Computed values

TiNb<sub>3</sub>C<sub>4</sub> in Pmm2 by PET-OMat-S (machine-learned potential) → formation energy from the elements -0.3 eV atom⁻¹